Compound  Case  Functional  Remark  Result
the reaction MoOCl4* + SiI3* → MoOCl3* + SiClI3* on Mo/Si-terminated tetragonal MoSi2(110)  -  optB88-vdW//rev-vdW-DF2  this method puts whole depositions too far uphill  reaction energy (each species adsorbed separately) -0.27 eV
non-crystalline Hf2Si2O5N2  reaction Hf-N + H2 → Hf-H + H-N of one molecule with one Hf-N bond, mean of representative bonds, n = 3  PBE0-D3(BJ) on r²SCAN+rVV10 geometries  the same calculation in r2SCAN+rVV10 missed its lab check on reaction energies; a learned potential made the glass; the search is unsure in glasses with a metal; at some sites the attacked bond doesn't fully break; the product is barely a minimum; at some sites the search may have missed a lower form; at some sites it includes a lasting rearrangement of the glass  reaction energy (from the free gas and the empty glass, negative if favourable) 1.54 eV